Calculated properties

At the DFT-r2SCAN level, Mg at the coincidence interface of Cu(111) with bcc Ta(110) (most stable site, one solute atom per 0.78 nm², matched at 14:10 surface cells, rotated by 10.2°, Ta strained by 3.1% and -2.7%) (remark: an idealized interface, with no sites tried inside the Ta) shows a shortest Mg-Cu distance from the solute of 2.55 Å, a Bader charge of the Mg solute of 1.58 e and a site volume of the Mg solute from Voronoi tessellation of 12.7 Å³.

According to B3LYP-D4/C-PCM, the third transition state in the aqueous cleavage of the Si-O bond of SiF3-OSiH3 (a cluster model of SiO2) by HF with H3O⁺ (3 further explicit waters, etchant at 1 mol/L, its parts already together, associative path; at this point: Si-O breaks) has a Si(central)–O(leaving) bond length of 2.409 Å and a magnitude of the unstable-mode frequency of 88 cm⁻¹.

At the LAK on r2SCAN geometries level, an O atom (bonded to 1 In, 1 Ga and 1 Zn at 1.86 to 2.08 Å) in low-density a-InGaZnO₄ (ρ = 5.53 g/cm³) (pristine, quenched model 6) (remark: such values missed their lab check; a learned potential made the glass) shows a ¹⁷O C_Q of 4.45 MHz.

According to binary-encounter-Bethe (BEB) theory on Hartree-Fock orbitals with an ωB97M-V threshold, gaseous SnPhCl3 (name: trichloro(phenyl)tin) (remark: not checked against measurements) has a Maxwellian electron-impact ionization rate coefficient at Te = 2 eV of 4.6e-16 m³/s, a Maxwellian electron-impact ionization rate coefficient at Te = 3 eV of 4.1e-15 m³/s, a Maxwellian electron-impact ionization rate coefficient at Te = 5 eV of 2.9e-14 m³/s and a Maxwellian electron-impact ionization rate coefficient at Te = 10 eV of 1.6e-13 m³/s.

At the PBE0-D3(BJ)//ωB97X-D3(BJ) level, gaseous OsOCl3⁺ (triplet, cation of: trichlorooxoosmium) (remark: the singlet is spin-contaminated, so the true gap is probably about twice this) shows a singlet–triplet splitting ΔEST (singlet minus triplet, no ZPE) of 0.20 eV.

According to DD-PBE0 on HSE06 geometries, the N-H pair (N_{O}–Hᵢ) in alpha-quartz SiO₂ (P3₂21, #154) (charge +1, spin 1/2, about C1 symmetry, nucleus: O with 2 Si at 1.59 to 1.63 Å, 2.64 Å from the atom with the most spin) has an isotropic ¹⁷O HFCC of -9.64 MHz, an anisotropic ¹⁷O hyperfine coupling constant b (A∥ = a + 2b) of -4.96 MHz, a quadrupolar coupling constant χ of oxygen-17 of -5.22 MHz and a net spin within the atom's Voronoi cell of 0.025 electrons.

According to r2SCAN ΔSCF on r2SCAN+rVV10 geometries, a Cl atom (bonded to Ti of the surface) of reacted SiMe3Cl (split into C3H9Si (on N and Ti) and Cl (on Ti)) on bare TiN(100) (coverage 0.86 per nm²) (remark: not checked against measurements; other products may be lower) has a core-level Cl 2p3/2 binding-energy shift (relative to Cl bonded to Si in gaseous SiMe3Cl, after adding the adsorbate-free surface's work function) of -4.38 eV, an initial-state part of the Cl 2p3/2 shift (relative to Cl bonded to Si in gaseous SiMe3Cl, after adding the adsorbate-free surface's work function) of -1.96 eV and a final-state (screening) part of the Cl 2p3/2 shift (relative to Cl bonded to Si in gaseous SiMe3Cl, after adding the adsorbate-free surface's work function) of -2.42 eV.

At the r2SCAN-D4/SMD//B3LYP-D4 with no outer waters level, the aqueous conversion of [WOCl(OH)2(H2O)2] (distorted octahedral, doublet) to [WOCl(OH)2(H2O)] (square pyramidal, doublet) (stoichiometry completed with H₂O(l)) (remark: not checked against measurements) shows a standard ΔG at 25 °C of 7.4 kJ mol⁻¹.

At the DFT-r2SCAN level, an In atom (bonded to 5 O; 2.87 Å from the defect) at an O vacancy (charge +2; the missing O was bonded to 3 In and 1 Zn; nearest metals Zn at 1.9 Å, In at 1.9 Å, In at 2.6 Å, In at 2.9 Å and In at 3.0 Å) in amorphous In-Ga-Zn oxide (In:Ga:Zn = 3:1:2) (remark: not checked against measurements; a learned potential made the glass; without the cell's charged background, about 0.2 eV higher per unit of positive charge; with the core hole its sign may differ) shows an In 1s XPS binding energy shift (initial-state approximation) referenced to the mean of all In sites in the defect-free film of 0.14 eV and an initial-state chemical shift of the In 1s XPS binding energy from the same atom's defect-free value of -0.17 eV.

According to LAK on r2SCAN geometries, a Zn atom (neighbours O at 1.96, 2.00 and 2.09 Å; H at 1.64 Å; nearest metal Zn at 2.81 Å; 1.64 Å from the defect) at an O vacancy holding one H (charge 0; as H on metal; the missing O was bonded to 1 In and 2 Zn; nearest metals Zn at 1.8 Å, Zn at 1.8 Å, In at 2.6 Å, Ga at 3.3 Å and Ga at 3.7 Å) in amorphous In-Ga-Zn-O (In:Ga:Zn = 1:2:1) (remark: a learned potential made the glass; this form is never the stable one in HSE06) has an integrated s spin density within the atom's PAW sphere of 0.011 electrons, a p contribution to the atom's net spin in its projector augmented-wave (PAW) sphere of 0.010 electrons and a nd↑ − nd↓ in the atom's PAW sphere of 0.002 electrons.

According to transition-state theory on optB88-vdW//r2SCAN+rVV10, the reaction Mo(PhEt)2 → C16H19Mo* + H* (by C-H scission; Mo(PhEt)2 = bis(ethylbenzene)molybdenum) at a full inhibitor layer of aniline (bound by aniline → C6H6N* + ½ H2; 2.0 per nm²) on bare W(110) (1.48 nm² cell, gas at 10 Pa) (remark: not checked against measurements; with estimated vibrations) has an Arrhenius activation energy of the reaction from the adsorbed state at 250 °C of 0.14 eV, a lg(k/s⁻¹) for the reaction starting from the adsorbed state, 250 °C of 10.3 and a log10(k_rev/s⁻¹) at 250 °C of 6.9.

According to scalar-relativistic r2SCAN, a pair of neutral As and Br atoms in vacuum (lowest state identified, negative values mean the bromine end is negative) has a μ at 1.2 Å separation of 2.14 D, a μ at 1.3 Å separation of 2.16 D, a μ at 1.4 Å separation of 2.12 D, a μ at 1.5 Å separation of 2.00 D, a μ at 1.6 Å separation of 1.80 D and a μ at 1.8 Å separation of 1.19 D.

At the DFT-r2SCAN level, an Rh atom inserted into amorphous WSi₂ (largest-void insertion with ionic relaxation, mean of the per-site values) (remark: this method missed its lab check; a learned potential made the glass; a lower path may be missing; other atoms move most in some hops; single hops understate the barrier to diffusion) shows an energy barrier of the most facile single hop of 1.30 eV and a solution energy at the transition state of the lowest-barrier hop (bulk Rh reference) of -0.67 eV.

At the CCSD(T)//PBE0-D3(BJ) level, the gas-phase reaction AlEt2Cl + NH3 → AlEtCl(NH2) + C2H6 (remark: not checked against measurements; the barrier from the reactants' complex may be much higher) shows a ΔH‡ (298 K), one step, relative to separated reactants of 15.0 kJ mol⁻¹.

At the PBEsol ΔSCF on r2SCAN+rVV10 geometries level, a C atom (bonded to 2 H, C and P) of intact adsorbed BuPO3H2 on hydroxylated m-HfO₂(-111) with terminal and bridging OH coverages of 2.3 and 2.3 nm⁻² (0.76 nm⁻² coverage) (remark: not checked against measurements; at best metastable, as a reacted form is lower) shows a core-level C 1s binding-energy shift (relative to C bonded to 2 H, C and P in gaseous BuPO3H2) of -0.70 eV.

According to ωB97M-V//ωB97X-D3(BJ), the gas-phase dissociation Al(OEt)⁺ → Al + OEt⁺ (rearranged) (remark: not checked against measurements) has a dissociation energy at 0 K of 2.58 eV.